## the coincidence interface of Cu(111) with N-terminated WC-type TaN(0001), matched at 4:3 surface cells, rotated by 30°, TaN strained by -0.6% and -0.6%
PBEsol results
remark: not checked against measurements; an idealized interface
cleavage energy within the Cu, with the interfacial Cu layer remaining attached: 3.44 J/m2

## coincidence interface of Cu(111) with two sheets of graphene, matched at 12:13 surface cells, rotated by 16.1°, graphene strained by -1.5% and -1.5%
r2SCAN+rVV10 results
remark: not checked against measurements; an idealized interface
cleavage energy within the Cu, with the interfacial Cu layer remaining attached: 3.25 J/m2

## the coincidence interface of Cu(111) with W(110), matched at 10:8 surface cells, rotated by 5.3°, W strained by -0.3% and -2.3%
PBEsol results
remark: not checked against measurements; an idealized interface
cleavage energy within the Cu, with the interfacial Cu layer remaining attached: 3.30 J/m2